We ran r2SCAN meta-GGA on LaSrON (space group R3m) and found that its gap slope with pressure is -30.8 meV/GPa, its calculated gap slope with log volume is 3.18 eV, its calculated least direct gap slope with log volume is 3.27 eV and its hydrostatic bulk modulus is 104 GPa.
We ran r2SCAN meta-GGA on ZrPr2S5 (space group Pnma) (remark: 4f levels left out) and found that its gap slope with pressure is -10.0 meV/GPa, its calculated gap slope with log volume is 0.79 eV, its calculated least direct gap slope with log volume is 0.79 eV and its hydrostatic bulk modulus is 79.2 GPa.
We ran r2SCAN meta-GGA on SiP2O7 (space group P63/m) and found that its gap slope with pressure is 78.3 meV/GPa, its calculated gap slope with log volume is -6.70 eV, its calculated least direct gap slope with log volume is -6.70 eV and its hydrostatic bulk modulus is 85.5 GPa.
We ran r²SCAN+rVV10 on Sc5AgSe8 (space group F-43m) and found that its gap slope with pressure is -27.5 meV/GPa, its calculated gap slope with log volume is 1.84 eV, its calculated least direct gap slope with log volume is 1.84 eV and its hydrostatic bulk modulus is 66.8 GPa.
We ran r2SCAN meta-GGA on SrNb2O6 (strontium metaniobate) (space group P21/c) and found that its gap slope with pressure is 8.6 meV/GPa, its calculated gap slope with log volume is -1.01 eV, its calculated least direct gap slope with log volume is -1.01 eV and its hydrostatic bulk modulus is 118 GPa.
When CoCuLaBaO5 (space group P4mm) is calculated with r²SCAN+U, the gap slope with pressure is 1.9 meV/GPa, the calculated gap slope with log volume is -0.23 eV, the calculated least direct gap slope with log volume is -0.20 eV, the log moment slope with log volume is 0.18 and the hydrostatic bulk modulus is 123 GPa.
We ran r²SCAN+rVV10 on C9H9Cl2NO (space group P-1) and found that its gap slope with pressure is -69.4 meV/GPa, its calculated gap slope with log volume is 0.75 eV, its calculated least direct gap slope with log volume is 0.75 eV and its hydrostatic bulk modulus is 10.8 GPa.
When PbTi2O5 (space group Pmmn) is calculated with r2SCAN meta-GGA, the gap slope with pressure is -141 meV/GPa, the calculated gap slope with log volume is 4.13 eV, the calculated least direct gap slope with log volume is 3.47 eV and the hydrostatic bulk modulus is 29.3 GPa.
When Ca3Be6B5O16F (space group P63/m) is calculated with r2SCAN meta-GGA, the gap slope with pressure is 13.8 meV/GPa, the calculated gap slope with log volume is -2.13 eV, the calculated least direct gap slope with log volume is -2.14 eV and the hydrostatic bulk modulus is 154 GPa.
When Mn2Ru(CN)6 (manganese(II) hexacyanoruthenate(II)) (space group P-31m) is calculated with r2SCAN meta-GGA, the gap slope with pressure is -52.8 meV/GPa, the calculated gap slope with log volume is 3.47 eV, the calculated least direct gap slope with log volume is 3.78 eV, the log moment slope with log volume is 0.14 and the hydrostatic bulk modulus is 65.7 GPa.
We ran r2SCAN meta-GGA on BaZn3ScGaO7 (space group P63mc) and found that its gap slope with pressure is 22.6 meV/GPa, its calculated gap slope with log volume is -3.11 eV, its calculated least direct gap slope with log volume is -3.11 eV and its hydrostatic bulk modulus is 138 GPa.
We ran r2SCAN meta-GGA on ScMg2SbO6 (space group R3) and found that its gap slope with pressure is 42.0 meV/GPa, its calculated gap slope with log volume is -7.22 eV, its calculated least direct gap slope with log volume is -6.87 eV and its hydrostatic bulk modulus is 172 GPa.
We ran r²SCAN+rVV10 on SrY2Te4 (space group P2/m) and found that its gap slope with pressure is -76.4 meV/GPa, its calculated gap slope with log volume is 2.61 eV, its calculated least direct gap slope with log volume is 2.61 eV and its hydrostatic bulk modulus is 34.1 GPa.
We ran r²SCAN+rVV10 on C12H9ClN4OS (space group P-1) and found that its gap slope with pressure is -99.5 meV/GPa, its calculated gap slope with log volume is 1.22 eV, its calculated least direct gap slope with log volume is 1.24 eV and its hydrostatic bulk modulus is 12.2 GPa.
When amarantite (Fe2O(SO4)2·7H2O) is calculated with r²SCAN+U+rVV10, the gap slope with pressure is -31.4 meV/GPa, the calculated gap slope with log volume is 0.72 eV, the log moment slope with log volume is -0.01 and the hydrostatic bulk modulus is 23.0 GPa.
We ran r²SCAN+rVV10 on C10H5F4MnO2 (space group P-1) and found that its gap slope with pressure is 0.7 meV/GPa, its calculated gap slope with log volume is -0.01 eV, its calculated least direct gap slope with log volume is -0.04 eV and its hydrostatic bulk modulus is 12.5 GPa.
We ran r²SCAN+rVV10 on MnAu2(CN)8·8H2O (space group P-1) and found that its gap slope with pressure is -208 meV/GPa, its calculated gap slope with log volume is 3.23 eV, its calculated least direct gap slope with log volume is 3.15 eV, its log moment slope with log volume is -0.02 and its hydrostatic bulk modulus is 15.6 GPa.
We ran r²SCAN+rVV10 on C9H14N2O2S2 (space group P-1) and found that its gap slope with pressure is -38.5 meV/GPa, its calculated gap slope with log volume is 0.44 eV, its calculated least direct gap slope with log volume is 0.50 eV and its hydrostatic bulk modulus is 11.3 GPa.
When Mn2Mg11O13 (space group Immm) is calculated with r²SCAN+U, the gap slope with pressure is 27.0 meV/GPa, the calculated gap slope with log volume is -4.45 eV, the calculated least direct gap slope with log volume is -4.95 eV, the log moment slope with log volume is 0.11 and the hydrostatic bulk modulus is 165 GPa.
When KLiYF5 (potassium lithium yttrium fluoride) (space group P21/c) is calculated with r2SCAN meta-GGA, the gap slope with pressure is 106 meV/GPa, the calculated gap slope with log volume is -5.76 eV, the calculated least direct gap slope with log volume is -5.87 eV and the hydrostatic bulk modulus is 54.5 GPa.
We ran r2SCAN meta-GGA on BaCuSe2O6 (space group Pmn21) and found that its gap slope with pressure is -35.4 meV/GPa, its calculated gap slope with log volume is 1.52 eV, its calculated least direct gap slope with log volume is 1.47 eV, its log moment slope with log volume is 0.01 and its hydrostatic bulk modulus is 43.0 GPa.
When MnCsAs (space group P4/nmm) is calculated with r²SCAN+rVV10, the gap slope with pressure is -133 meV/GPa, the calculated gap slope with log volume is 3.12 eV, the calculated least direct gap slope with log volume is 3.18 eV, the log moment slope with log volume is 0.13 and the hydrostatic bulk modulus is 23.5 GPa.
We ran r²SCAN+rVV10 on ZrK2Cl4F2 (space group C2/m) and found that its gap slope with pressure is -67.0 meV/GPa, its calculated gap slope with log volume is 1.07 eV, its calculated least direct gap slope with log volume is 1.07 eV and its hydrostatic bulk modulus is 15.9 GPa.
We ran r²SCAN+rVV10 on C4H6CuO6 (space group P21/c) and found that its gap slope with pressure is -84.8 meV/GPa, its calculated gap slope with log volume is 1.17 eV, its calculated least direct gap slope with log volume is 1.21 eV, its log moment slope with log volume is 0.02 and its hydrostatic bulk modulus is 13.8 GPa.
When Cd4AsTe2I (space group I-42m) is calculated with r²SCAN+rVV10, the gap slope with pressure is 62.6 meV/GPa, the calculated gap slope with log volume is -2.44 eV, the calculated least direct gap slope with log volume is -2.44 eV and the hydrostatic bulk modulus is 39.0 GPa.
When GaMnMgO4 (space group P4122) is calculated with r²SCAN+U, the gap slope with pressure is -4.0 meV/GPa, the calculated gap slope with log volume is 0.71 eV, the calculated least direct gap slope with log volume is 0.56 eV, the log moment slope with log volume is 0.22 and the hydrostatic bulk modulus is 178 GPa.
When AlK3As2 (space group P-1) is calculated with r²SCAN+rVV10, the gap slope with pressure is 45.7 meV/GPa, the calculated gap slope with log volume is -0.88 eV, the calculated least direct gap slope with log volume is -0.88 eV and the hydrostatic bulk modulus is 19.3 GPa.
We ran r²SCAN+rVV10 on SrSn3S4 (space group Pm) and found that its gap slope with pressure is -71.4 meV/GPa, its calculated gap slope with log volume is 2.88 eV, its calculated least direct gap slope with log volume is 1.34 eV and its hydrostatic bulk modulus is 40.3 GPa.
We ran r²SCAN+rVV10 on ordered MgTe0.8S0.2 (space group I-4m2) and found that its gap slope with pressure is 67.5 meV/GPa, its calculated gap slope with log volume is -2.82 eV, its calculated least direct gap slope with log volume is -2.82 eV and its hydrostatic bulk modulus is 41.7 GPa.
When V4SiSe4S4 (space group F-43m) is calculated with r2SCAN meta-GGA, the gap slope with pressure is -25.2 meV/GPa, the calculated gap slope with log volume is 1.38 eV, the calculated least direct gap slope with log volume is 0.52 eV, the log moment slope with log volume is 1.45 and the hydrostatic bulk modulus is 54.6 GPa.
When TaHoEu2O6 (space group P21/c) is calculated with r2SCAN meta-GGA (remark: 4f levels left out; 4f moments left out), the gap slope with pressure is -0.8 meV/GPa, the calculated gap slope with log volume is 0.13 eV, the calculated least direct gap slope with log volume is 0.04 eV, the log moment slope with log volume is 0.05 and the hydrostatic bulk modulus is 156 GPa.
We ran r²SCAN+rVV10 on Sn2O(C4O4)·H2O (space group C2/m) and found that its gap slope with pressure is -120 meV/GPa, its calculated gap slope with log volume is 3.41 eV, its calculated least direct gap slope with log volume is 3.80 eV and its hydrostatic bulk modulus is 28.5 GPa.